| formula | space group | functional | result |
|---|---|---|---|
| Na2AgCuSe2 | P-6m2 | PET-OMat-S (machine-learned potential) | C44 9.28 GPa; ν (Hill average) 0.314; longitudinal sound velocity v$_{l}$ (polycrystalline) 3.313 km s⁻¹; polycrystalline shear wave velocity 1.724 km s⁻¹; elastic Debye temperature θ$_{D}$ 204.5 K |
| CdFe2SiP | I4mm | MACE-MPA-0 (machine-learned potential) | C44 11.42 GPa; ν (Hill average) 0.395 |